DFT results

Q: What does DFT-r2SCAN give for tetragonal strontium lead zinc fluoride SrPbZn2F8 in I-4?
A: The shortest Zn–F distance is 1.92 Å, the shortest Sr–F distance is 2.48 Å and the shortest Pb–F distance is 2.52 Å.

Task: estimate the r²SCAN+U result for monoclinic Ca4MgNi3Si8O24 in C2.
Answer: shortest Si–O distance 1.59 Å, shortest Mg–O distance 2.05 Å, shortest Ni–O distance 2.06 Å and shortest Ca–O distance 2.33 Å